Relaxed structures from a DFT study of these cases:
- a regular C-C bond with added S near the interface of SiO2 on the polar faces of 4H-SiC (model 4)
- a regular C-C bond near the interface of SiO2 on the polar faces of 4H-SiC (model 4)

They can include metastable forms and reference structures, such as a clean host or a free molecule. Learned potentials proposed many of the starting structures, and made any amorphous part.

A periodic cell (C92H8O62SSi118, charge +2), relaxed in r2SCAN:
281
Lattice="11.0972 0 0 -0.4268 11.089 0 -0.2095 -0.4619 25.8273" pbc="T T T"
C 8.889 4.113 0.642
C 10.214 9.208 0.553
C 1.647 0.386 0.704
C 9.741 1.117 0.716
C 6.717 1.91 0.685
C 0.766 3.322 0.706
C 7.179 9.956 0.688
C 4.182 10.66 0.735
C 3.773 2.568 0.824
C 5.925 4.709 0.804
C 2.95 5.528 0.773
C -0.041 6.272 0.759
C 8.05 7.026 0.788
C 5.075 7.731 0.821
C 2.183 8.555 0.759
Si 6.318 0.146 1.248
Si 0.355 1.602 1.336
Si 8.455 2.365 1.291
Si 2.483 3.811 1.345
Si 10.598 4.562 1.333
Si 1.683 6.782 1.295
Si 9.773 7.515 1.302
Si 0.806 9.741 1.302
Si 8.923 10.454 1.252
Si 3.351 0.835 1.365
Si 7.633 5.298 1.363
Si 4.649 6 1.351
Si 6.774 8.232 1.378
Si 5.449 3.05 1.508
Si 3.844 8.966 1.504
C 6.354 0.125 3.193
C 0.369 1.595 3.232
C 8.477 2.345 3.211
C 10.61 4.553 3.233
C 1.669 6.787 3.216
C 9.772 7.522 3.215
C 0.8 9.723 3.212
C 8.918 10.459 3.182
C 3.359 0.843 3.262
C 5.483 3.056 3.346
C 2.496 3.809 3.252
C 7.632 5.29 3.259
C 4.662 6.014 3.26
C 6.783 8.254 3.264
C 3.815 8.984 3.342
Si 9.757 1.101 3.832
Si -0.046 6.288 3.834
Si 10.19 9.237 3.839
Si 7.208 9.984 3.836
Si 1.648 0.36 3.855
Si 6.786 1.829 3.874
Si 3.765 2.57 3.898
Si 0.79 3.321 3.858
Si 8.911 4.058 3.862
Si 5.932 4.795 3.897
Si 2.939 5.539 3.851
Si 8.07 7.022 3.859
Si 5.091 7.741 3.9
Si 2.081 8.497 3.869
Si 4.234 10.724 3.882
C 9.76 1.103 5.746
C 2.938 5.541 5.749
C -0.05 6.282 5.738
C 10.19 9.244 5.743
C 7.207 9.987 5.746
C 1.652 0.365 5.756
C 6.787 1.836 5.774
C 3.782 2.575 5.784
C 0.795 3.318 5.755
C 8.915 4.054 5.761
C 5.934 4.798 5.781
C 8.065 7.02 5.755
C 5.082 7.757 5.779
C 2.078 8.503 5.761
C 4.228 10.725 5.774
Si 8.063 0.611 6.394
Si 5.078 1.351 6.401
Si 2.073 2.092 6.386
Si 10.191 2.824 6.386
Si 7.214 3.562 6.394
Si 4.218 4.305 6.375
Si 1.227 5.046 6.361
Si 9.341 5.783 6.37
Si 6.357 6.526 6.385
Si 3.366 7.268 6.37
Si 0.369 8.007 6.369
Si 8.482 8.751 6.368
Si 5.506 9.491 6.39
Si 2.514 10.23 6.38
Si 10.615 10.967 6.375
C -0.049 -0.113 8.288
C 8.062 0.617 8.311
C 5.08 1.348 8.313
C 2.08 2.101 8.292
C 10.197 2.824 8.31
C 7.217 3.564 8.305
C 4.224 4.3 8.271
C 1.23 5.045 8.261
C 9.335 5.782 8.273
C 6.347 6.531 8.274
C 3.368 7.27 8.265
C 0.367 8.009 8.274
C 8.476 8.755 8.273
C 5.505 9.497 8.305
C 2.516 10.233 8.287
Si 2.944 5.538 8.848
Si 1.666 0.38 8.894
Si 9.764 1.1 8.934
Si 6.785 1.847 8.931
Si 3.794 2.578 8.887
Si 0.804 3.336 8.908
Si 8.926 4.063 8.92
Si 5.93 4.806 8.874
Si -0.054 6.271 8.868
Si 8.049 7.022 8.871
Si 5.072 7.768 8.89
Si 2.085 8.498 8.868
Si 10.18 9.25 8.877
Si 7.212 9.986 8.927
Si 4.218 10.714 8.931
C 2.954 5.536 10.725
C 1.675 0.389 10.803
C 3.801 2.576 10.8
C 0.814 3.342 10.846
C 8.933 4.066 10.841
C 5.928 4.815 10.761
C -0.049 6.266 10.754
C 8.042 7.024 10.751
C 5.072 7.775 10.79
C 2.084 8.491 10.755
C 10.179 9.253 10.767
C 7.21 9.994 10.847
C 9.758 1.099 10.863
C 6.778 1.853 10.861
C 4.213 10.705 10.87
Si 1.665 6.751 11.326
Si 9.762 7.508 11.317
Si 0.801 9.728 11.33
Si 0.374 1.605 11.421
Si 5.491 3.115 11.379
Si 2.552 3.833 11.364
Si 7.632 5.303 11.392
Si 4.644 6.05 11.358
Si 6.784 8.262 11.42
Si 6.349 0.121 11.497
Si 3.381 0.869 11.459
Si 8.486 2.353 11.489
Si 10.634 4.584 11.489
Si 3.765 8.953 11.453
Si 8.915 10.447 11.508
C 9.75 7.476 13.14
C 4.63 6.041 13.238
C 1.683 6.685 13.175
C 0.787 9.702 13.179
C 0.364 1.591 13.316
C 5.333 3.139 13.314
C 2.706 3.751 13.305
C 7.608 5.288 13.284
C 6.792 8.251 13.323
C 6.315 0.112 13.418
C 8.441 2.357 13.415
C 3.736 8.863 13.409
C 3.319 0.675 13.5
C 10.675 4.581 13.511
C 8.921 10.409 13.565
C 3.927 3.051 13.742
Si 1.553 0.27 13.792
Si 8.11 7.019 13.828
Si 5.886 4.875 13.878
Si 2.962 5.569 13.873
Si 0.001 6.452 13.937
Si 5.115 7.689 13.921
Si 1.895 8.382 13.92
Si 9.735 1.111 14.004
Si 0.888 3.278 13.988
Si 8.875 4.106 14.033
Si 10.311 9.048 13.951
Si 4.216 10.54 13.997
Si 6.705 1.859 14.051
Si 7.142 9.935 14.093
S 3.716 1.822 14.947
C 0.379 7.988 15.161
O 8.438 6.98 15.438
O 5.68 4.912 15.498
O 2.818 5.446 15.49
O 5.377 7.494 15.54
O 1.288 0.301 15.57
O 0.869 3.007 15.639
O 8.62 4.353 15.65
O 4.184 10.337 15.633
O 9.972 1.252 15.655
O 6.96 1.962 15.656
O 6.78 9.858 15.723
H 1.928 -0.125 16.163
H 0.371 8.005 16.244
Si 0.316 1.621 16.257
Si 8.469 5.748 16.506
Si 5.621 6.202 16.517
Si 5.443 10.113 16.655
Si 2.89 5.503 17.12
Si 6.677 1.839 17.25
O 7.05 6.014 17.301
O 9.8 5.742 17.399
O 6.078 0.376 17.493
O 1.44 6.116 17.508
O 4.305 6.258 17.46
O 5.524 2.914 17.573
O 0.589 1.421 17.788
O 4.949 9.12 17.845
O 3.174 4.103 17.874
O 7.969 1.916 18.233
Si -0.015 6.218 18.252
O -0.346 7.776 18.568
Si 4.448 3.441 18.661
O 10.495 10.382 19.154
Si 0.226 0.867 19.291
O 3.897 -0.29 19.412
O 3.736 2.254 19.439
Si 4.588 9.62 19.37
O 0.07 5.237 19.548
Si -0.021 8.945 19.644
O 5.347 4.327 19.69
O 10.108 1.808 19.787
Si 8.477 1.961 19.798
O 1.582 9.005 19.773
O 5.932 10.114 20.048
O 1.586 0.94 20.147
Si 3.212 0.951 20.192
O 2.26 6.477 20.226
O 7.891 3.388 20.334
O 4.038 8.382 20.257
Si 2.529 8.024 20.656
O 8.009 0.77 20.796
Si 1.102 5.455 20.766
Si 6.419 3.891 20.851
O 8.224 9.254 20.93
O 10.559 8.482 21.098
Si 7.074 10.36 21.128
O 1.832 4.151 21.393
O 5.808 2.575 21.557
O 3.676 1.056 21.743
O 8.566 6.735 21.721
Si 9.132 8.247 21.805
O 6.534 5.128 21.875
O 0.4 6.172 22.032
O 2.129 8.21 22.225
Si 4.591 2.145 22.512
O 6.564 10.076 22.635
Si 7.482 6.095 22.752
O 3.808 3.499 22.93
Si 2.464 4.36 22.897
Si 1.386 7.011 23.048
O 2.619 5.943 23.299
O 6.63 7.369 23.372
O 9.177 8.557 23.406
Si 6.246 8.933 23.747
O 5.222 1.53 23.875
O 8.232 5.169 23.89
O 4.638 9.025 23.946
O 7.664 2.542 24.043
O 2.971 -0.344 24.136
O 0.98 1.419 24.101
O 10.132 3.267 24.086
O 1.497 3.905 24.08
O -0.013 10.043 24.066
O 0.318 7.448 24.183
Si 10.369 8.671 24.513
Si 8.659 3.728 24.574
Si 1.47 -0.004 24.672
Si 0.478 2.84 24.684
Si 6.283 2.269 24.857
Si 3.465 9.623 24.868
O 7.044 9.444 25.064
O 5.746 3.828 25.213
O 2.449 8.326 25.195
H 9.538 0.664 25.443
H 2.776 5.075 25.51
H -0.256 5.792 25.492
H 7.801 6.566 25.524
H 3.629 2.119 25.557
H 4.808 7.275 25.556

A periodic cell (C92H8O62SSi118, charge +2), relaxed in r2SCAN:
281
Lattice="11.0972 0 0 -0.4268 11.089 0 -0.2095 -0.4619 25.8273" pbc="T T T"
C 8.888 4.114 0.64
C 10.215 9.209 0.553
C 1.647 0.388 0.705
C 9.741 1.117 0.716
C 6.716 1.911 0.685
C 0.765 3.324 0.706
C 7.18 9.957 0.689
C 4.183 10.661 0.737
C 3.772 2.57 0.825
C 5.924 4.71 0.803
C 2.949 5.529 0.773
C -0.041 6.273 0.76
C 8.049 7.027 0.788
C 5.075 7.732 0.823
C 2.184 8.556 0.76
Si 6.318 0.147 1.247
Si 0.355 1.603 1.335
Si 8.454 2.367 1.289
Si 2.482 3.812 1.344
Si 10.597 4.563 1.332
Si 1.683 6.784 1.295
Si 9.773 7.516 1.302
Si 0.806 9.743 1.302
Si 8.924 10.454 1.252
Si 3.351 0.837 1.365
Si 7.632 5.299 1.362
Si 4.649 6.002 1.351
Si 6.775 8.233 1.378
Si 5.449 3.051 1.507
Si 3.845 8.967 1.504
C 6.354 0.126 3.194
C 0.369 1.596 3.232
C 8.476 2.346 3.211
C 10.609 4.554 3.233
C 1.668 6.788 3.217
C 9.771 7.523 3.216
C 0.8 9.724 3.213
C 8.918 10.46 3.183
C 3.359 0.844 3.263
C 5.482 3.057 3.347
C 2.496 3.811 3.252
C 7.631 5.291 3.259
C 4.662 6.016 3.26
C 6.782 8.255 3.265
C 3.815 8.985 3.344
Si 9.756 1.102 3.831
Si -0.047 6.289 3.834
Si 10.19 9.238 3.839
Si 7.208 9.985 3.836
Si 1.647 0.361 3.855
Si 6.785 1.831 3.873
Si 3.764 2.571 3.898
Si 0.789 3.322 3.857
Si 8.91 4.059 3.861
Si 5.931 4.796 3.897
Si 2.938 5.54 3.85
Si 8.069 7.023 3.859
Si 5.091 7.742 3.9
Si 2.081 8.498 3.87
Si 4.234 10.725 3.882
C 9.759 1.104 5.746
C 2.938 5.542 5.75
C -0.051 6.283 5.738
C 10.189 9.244 5.744
C 7.206 9.987 5.748
C 1.652 0.365 5.757
C 6.786 1.837 5.775
C 3.781 2.576 5.785
C 0.794 3.319 5.755
C 8.914 4.055 5.76
C 5.933 4.799 5.782
C 8.064 7.021 5.756
C 5.082 7.758 5.782
C 2.077 8.504 5.762
C 4.228 10.725 5.776
Si 8.062 0.611 6.393
Si 5.077 1.351 6.401
Si 2.072 2.093 6.384
Si 10.191 2.825 6.385
Si 7.214 3.563 6.393
Si 4.217 4.306 6.375
Si 1.226 5.047 6.36
Si 9.341 5.784 6.369
Si 6.357 6.527 6.386
Si 3.365 7.269 6.371
Si 0.369 8.008 6.37
Si 8.482 8.752 6.369
Si 5.505 9.492 6.392
Si 2.514 10.23 6.38
Si 10.615 10.967 6.375
C -0.049 -0.113 8.288
C 8.061 0.617 8.308
C 5.078 1.348 8.316
C 2.079 2.102 8.291
C 10.196 2.825 8.308
C 7.216 3.565 8.305
C 4.223 4.3 8.274
C 1.23 5.047 8.26
C 9.335 5.784 8.273
C 6.346 6.532 8.277
C 3.367 7.271 8.267
C 0.367 8.009 8.276
C 8.476 8.755 8.275
C 5.502 9.499 8.31
C 2.516 10.233 8.289
Si 2.943 5.54 8.848
Si 1.665 0.38 8.893
Si 9.762 1.1 8.93
Si 6.785 1.846 8.928
Si 3.791 2.577 8.884
Si 0.803 3.338 8.904
Si 8.926 4.064 8.918
Si 5.93 4.806 8.873
Si -0.054 6.272 8.869
Si 8.05 7.023 8.872
Si 5.071 7.769 8.892
Si 2.085 8.499 8.871
Si 10.181 9.251 8.879
Si 7.212 9.986 8.928
Si 4.214 10.715 8.935
C 2.954 5.538 10.728
C 1.673 0.389 10.799
C 3.798 2.576 10.803
C 0.813 3.344 10.842
C 8.933 4.067 10.839
C 5.928 4.814 10.764
C -0.049 6.267 10.756
C 8.043 7.023 10.752
C 5.071 7.776 10.794
C 2.083 8.493 10.759
C 10.182 9.254 10.768
C 7.21 9.994 10.848
C 9.755 1.098 10.853
C 6.778 1.851 10.859
C 4.207 10.709 10.886
Si 1.663 6.755 11.33
Si 9.763 7.51 11.32
Si 0.803 9.733 11.342
Si 0.373 1.602 11.417
Si 5.492 3.112 11.371
Si 2.548 3.836 11.354
Si 7.633 5.303 11.391
Si 4.644 6.05 11.359
Si 6.786 8.261 11.421
Si 6.351 0.119 11.498
Si 3.366 0.873 11.462
Si 8.489 2.352 11.481
Si 10.634 4.584 11.488
Si 3.762 8.952 11.46
Si 8.919 10.448 11.508
C 9.753 7.476 13.143
C 4.632 6.037 13.24
C 1.681 6.688 13.179
C 0.8 9.709 13.183
C 0.363 1.587 13.284
C 5.334 3.128 13.312
C 2.703 3.752 13.304
C 7.609 5.286 13.285
C 6.795 8.248 13.322
C 6.324 0.107 13.419
C 8.449 2.36 13.404
C 3.736 8.855 13.42
C 10.672 4.58 13.521
C 3.316 0.674 13.567
C 8.93 10.41 13.557
C 3.932 3.092 13.726
Si 8.114 7.019 13.831
Si 1.516 0.256 13.915
Si 5.891 4.88 13.886
Si 2.959 5.581 13.876
Si 0 6.454 13.95
Si 5.122 7.685 13.925
Si 1.887 8.387 13.937
Si 9.749 1.114 14
Si 6.747 1.846 14.04
Si 0.861 3.26 13.972
Si 8.874 4.104 14.037
Si 10.324 9.051 13.956
Si 4.231 10.512 14.014
Si 7.163 9.929 14.093
S 3.76 1.847 14.937
C 0.378 7.978 15.167
O 8.434 6.972 15.441
H 2.554 2.245 15.472
O 5.675 4.904 15.504
O 2.819 5.431 15.489
O 5.383 7.486 15.542
O 1.3 0.305 15.555
O 9.956 1.294 15.638
O 0.957 2.924 15.617
O 4.262 10.378 15.642
O 6.936 1.948 15.65
O 8.607 4.348 15.651
O 6.828 9.838 15.724
Si 0.359 1.483 16.224
H 0.377 8.027 16.248
Si 8.467 5.742 16.51
Si 5.619 6.199 16.525
Si 5.501 10.104 16.669
Si 2.89 5.491 17.121
Si 6.715 1.831 17.26
O 7.047 6.007 17.305
O 9.798 5.737 17.399
O 6.179 0.347 17.525
O 1.437 6.083 17.511
O 4.299 6.256 17.462
O 5.524 2.869 17.569
O 0.524 1.453 17.788
O 3.199 4.075 17.838
O 4.976 9.108 17.841
O 8.005 1.964 18.233
Si -0.018 6.212 18.255
O -0.333 7.773 18.557
Si 4.461 3.421 18.658
O 10.483 10.379 19.157
Si 0.223 0.866 19.277
O 3.929 -0.292 19.414
O 3.736 2.254 19.447
Si 4.598 9.6 19.366
O 0.053 5.238 19.557
Si -0.017 8.949 19.632
O 5.365 4.318 19.671
O 10.115 1.796 19.835
Si 8.492 1.971 19.81
O 1.584 9.015 19.774
O 1.593 0.925 20.126
O 5.947 10.061 20.055
Si 3.215 0.937 20.183
O 2.24 6.477 20.223
O 4.033 8.361 20.241
O 7.901 3.393 20.355
Si 2.521 8.023 20.65
O 7.977 0.776 20.779
Si 1.089 5.453 20.772
Si 6.423 3.892 20.853
O 8.251 9.275 20.942
O 10.568 8.46 21.083
Si 7.08 10.359 21.129
O 1.827 4.151 21.394
O 5.799 2.582 21.558
O 3.673 1.049 21.739
O 8.558 6.739 21.713
Si 9.144 8.245 21.801
O 6.524 5.135 21.872
O 0.396 6.165 22.046
O 2.131 8.207 22.223
Si 4.584 2.14 22.509
O 6.571 10.08 22.638
Si 7.478 6.099 22.748
O 3.796 3.488 22.935
Si 2.46 4.359 22.897
Si 1.391 7.009 23.05
O 2.625 5.941 23.298
O 6.63 7.372 23.375
O 9.188 8.545 23.405
Si 6.25 8.937 23.747
O 5.221 1.527 23.873
O 8.23 5.17 23.885
O 4.642 9.03 23.948
O 7.661 2.543 24.042
O 2.972 -0.342 24.138
O 0.982 1.422 24.102
O 10.128 3.264 24.086
O 1.488 3.913 24.082
O -0.013 10.044 24.068
O 0.33 7.449 24.191
Si 10.376 8.669 24.514
Si 8.656 3.729 24.571
Si 1.471 -0.002 24.672
Si 0.475 2.841 24.684
Si 6.279 2.269 24.854
Si 3.467 9.626 24.869
O 7.048 9.446 25.065
O 5.742 3.828 25.213
O 2.455 8.327 25.198
H 9.538 0.665 25.443
H 2.776 5.077 25.51
H -0.256 5.794 25.492
H 7.801 6.568 25.523
H 3.629 2.12 25.558
H 4.808 7.277 25.557

A periodic cell (C92H8O62SSi118, charge +1, net moment 1 μB), relaxed in r2SCAN:
281
Lattice="11.0972 0 0 -0.4268 11.089 0 -0.2095 -0.4619 25.8273" pbc="T T T"
C 8.883 4.12 0.639
C 10.21 9.214 0.558
C 1.644 0.392 0.709
C 9.737 1.121 0.717
C 6.71 1.914 0.682
C 0.76 3.327 0.711
C 7.174 9.96 0.684
C 4.178 10.664 0.74
C 3.767 2.572 0.828
C 5.92 4.713 0.808
C 2.946 5.532 0.779
C -0.044 6.277 0.761
C 8.045 7.029 0.787
C 5.07 7.734 0.825
C 2.181 8.559 0.764
Si 6.314 0.15 1.251
Si 0.35 1.606 1.341
Si 8.449 2.37 1.29
Si 10.592 4.567 1.337
Si 1.679 6.786 1.302
Si 9.769 7.519 1.306
Si 0.803 9.746 1.308
Si 8.918 10.458 1.255
Si 3.348 0.84 1.373
Si 2.477 3.815 1.353
Si 7.627 5.301 1.367
Si 4.644 6.004 1.359
Si 6.77 8.235 1.379
Si 5.444 3.053 1.512
Si 3.842 8.97 1.51
C 6.351 0.126 3.195
C 0.365 1.597 3.235
C 8.471 2.347 3.21
C 10.604 4.555 3.236
C 1.665 6.788 3.221
C 9.766 7.522 3.217
C 0.798 9.724 3.216
C 8.914 10.46 3.182
C 3.357 0.845 3.267
C 5.478 3.057 3.349
C 2.492 3.811 3.257
C 7.626 5.291 3.262
C 4.657 6.014 3.265
C 6.778 8.253 3.265
C 3.812 8.985 3.348
Si 9.752 1.102 3.835
Si -0.051 6.289 3.842
Si 10.186 9.238 3.843
Si 7.205 9.983 3.841
Si 1.645 0.362 3.863
Si 6.781 1.83 3.881
Si 3.761 2.571 3.909
Si 0.785 3.322 3.866
Si 8.905 4.059 3.868
Si 5.926 4.795 3.907
Si 2.934 5.539 3.862
Si 8.064 7.022 3.867
Si 5.088 7.74 3.91
Si 2.079 8.497 3.879
Si 4.232 10.725 3.891
C 9.756 1.101 5.743
C -0.055 6.281 5.741
C 10.188 9.242 5.742
C 7.205 9.981 5.746
C 1.651 0.366 5.758
C 6.782 1.833 5.777
C 3.778 2.576 5.79
C 0.79 3.318 5.759
C 8.908 4.052 5.762
C 5.927 4.794 5.788
C 2.933 5.539 5.756
C 8.058 7.016 5.76
C 5.077 7.75 5.788
C 2.077 8.501 5.766
C 4.228 10.723 5.779
Si 8.061 0.605 6.397
Si 5.072 1.351 6.416
Si 2.07 2.095 6.398
Si 10.186 2.822 6.392
Si 7.208 3.559 6.404
Si 4.211 4.304 6.394
Si 1.222 5.046 6.372
Si 9.336 5.78 6.376
Si 6.352 6.518 6.404
Si 3.36 7.262 6.389
Si 0.367 8.007 6.377
Si 8.482 8.746 6.376
Si 5.505 9.483 6.398
Si 2.512 10.229 6.387
Si 10.613 10.965 6.377
C -0.048 -0.116 8.279
C 8.063 0.604 8.301
C 5.074 1.348 8.325
C 2.077 2.107 8.298
C 10.189 2.821 8.307
C 7.208 3.557 8.308
C 4.214 4.299 8.288
C 1.222 5.047 8.266
C 9.331 5.777 8.273
C 6.34 6.514 8.295
C 3.359 7.26 8.287
C 0.368 8.009 8.275
C 8.483 8.742 8.276
C 5.507 9.479 8.303
C 2.517 10.232 8.284
Si 1.664 0.381 8.897
Si 9.764 1.093 8.931
Si 6.79 1.833 8.936
Si 3.786 2.585 8.923
Si 0.795 3.339 8.92
Si 8.915 4.059 8.924
Si 5.918 4.784 8.912
Si 2.929 5.526 8.887
Si -0.06 6.274 8.874
Si 8.047 7.01 8.885
Si 5.065 7.753 8.912
Si 2.083 8.505 8.884
Si 10.189 9.251 8.888
Si 7.217 9.97 8.925
Si 4.225 10.702 8.931
C 1.681 0.401 10.781
C 9.767 1.088 10.844
C 6.801 1.825 10.839
C 3.79 2.581 10.839
C 0.789 3.355 10.839
C 8.914 4.063 10.835
C 5.906 4.769 10.808
C 2.924 5.517 10.774
C -0.062 6.28 10.751
C 8.038 7.005 10.759
C 5.062 7.745 10.812
C 2.082 8.509 10.766
C 10.199 9.26 10.773
C 7.224 9.964 10.83
C 4.235 10.686 10.842
Si 1.646 6.776 11.336
Si 9.755 7.523 11.324
Si 3.399 0.853 11.439
Si 0.38 1.615 11.419
Si 7.603 5.284 11.416
Si 4.621 6.012 11.4
Si 6.781 8.24 11.423
Si 0.818 9.77 11.371
Si 6.379 0.095 11.476
Si 8.509 2.338 11.48
Si 5.502 3.036 11.451
Si 2.507 3.805 11.453
Si 10.6 4.606 11.481
Si 3.769 8.952 11.467
Si 8.925 10.44 11.501
C 9.729 7.547 13.143
C 1.624 6.81 13.17
C 0.852 9.863 13.227
C 0.391 1.653 13.284
C 7.529 5.272 13.304
C 4.571 5.983 13.278
C 6.781 8.222 13.316
C 6.399 0.076 13.384
C 3.523 0.854 13.354
C 8.556 2.347 13.408
C 5.507 2.914 13.368
C 2.356 3.929 13.415
C 3.751 8.887 13.442
C 10.538 4.689 13.478
C 8.935 10.41 13.524
Si 8.095 7.009 13.825
Si 1.717 0.465 13.903
Si 5.807 4.742 13.929
Si 2.847 5.699 13.909
Si -0.044 6.538 13.944
Si 5.108 7.66 13.93
Si 10.344 9.135 13.939
Si 9.822 1.076 13.998
Si 6.896 1.795 14.01
C 4.323 2.06 14.018
Si 0.613 3.375 13.999
Si 8.814 4.129 14.027
Si 1.88 8.485 13.951
Si 4.263 10.59 13.963
Si 7.173 9.901 14.068
S 3.201 3.168 14.719
H 4.721 1.663 14.965
C 0.36 8.053 15.168
O 8.444 6.962 15.432
O 1.563 0.601 15.547
O 2.768 5.731 15.539
O 5.39 7.482 15.545
O 10.055 1.09 15.638
O 7.013 1.884 15.64
O 0.594 3.112 15.639
O 5.628 4.887 15.557
O 4.287 10.544 15.605
O 8.579 4.339 15.655
O 6.814 9.818 15.698
Si 0.41 1.572 16.208
H 0.335 8.109 16.25
Si 8.463 5.738 16.503
Si 5.615 6.208 16.538
Si 5.493 10.144 16.63
Si 6.744 1.818 17.238
Si 2.896 5.602 17.161
O 7.052 6.016 17.307
O 9.799 5.735 17.393
O 5.496 2.808 17.515
O 4.326 6.32 17.521
O 6.27 0.323 17.553
O 1.438 6.152 17.602
O 0.534 1.495 17.785
O 3.218 4.147 17.804
O 4.903 9.153 17.785
O 8.009 2.027 18.232
Si -0.047 6.232 18.275
Si 4.461 3.428 18.596
O -0.404 7.783 18.592
O 10.48 10.401 19.144
Si 0.224 0.89 19.254
Si 4.578 9.618 19.326
O 3.936 -0.253 19.425
O 3.703 2.304 19.427
O 5.405 4.302 19.605
O 0.02 5.256 19.581
Si -0.039 8.971 19.633
O 1.567 9.011 19.748
O 10.11 1.796 19.843
Si 8.491 1.985 19.803
O 5.948 10.012 20.024
O 1.585 0.939 20.123
Si 3.205 0.981 20.168
O 2.236 6.476 20.247
O 4.009 8.377 20.201
O 7.919 3.402 20.382
Si 2.508 8.033 20.634
O 7.938 0.779 20.744
Si 6.427 3.909 20.823
Si 1.068 5.466 20.782
O 8.253 9.294 20.944
O 10.574 8.51 21.108
Si 7.06 10.358 21.102
O 1.797 4.163 21.413
O 5.788 2.62 21.553
O 3.658 1.098 21.728
O 8.567 6.761 21.715
O 6.519 5.167 21.831
Si 9.146 8.27 21.808
O 0.381 6.191 22.054
O 2.127 8.229 22.212
Si 4.574 2.177 22.502
O 6.55 10.084 22.617
Si 7.474 6.111 22.729
O 3.79 3.524 22.942
Si 2.445 4.382 22.906
Si 1.384 7.037 23.046
O 2.611 5.964 23.303
O 6.625 7.381 23.364
O 9.177 8.564 23.415
Si 6.242 8.947 23.736
O 5.21 1.551 23.863
O 8.215 5.169 23.866
O 4.635 9.035 23.948
O 7.656 2.545 24.043
O 2.967 -0.339 24.14
O 0.99 1.437 24.107
O 10.123 3.269 24.088
O 1.48 3.932 24.096
O -0.027 10.066 24.075
O 0.326 7.475 24.191
Si 10.367 8.687 24.52
Si 8.648 3.736 24.567
Si 1.469 0.009 24.677
Si 0.471 2.852 24.69
Si 6.271 2.276 24.853
Si 3.463 9.629 24.873
O 7.038 9.456 25.057
O 5.74 3.835 25.216
O 2.452 8.33 25.201
H 9.536 0.668 25.444
H 2.773 5.079 25.516
H -0.257 5.799 25.494
H 7.797 6.567 25.523
H 3.622 2.122 25.561
H 4.801 7.278 25.559
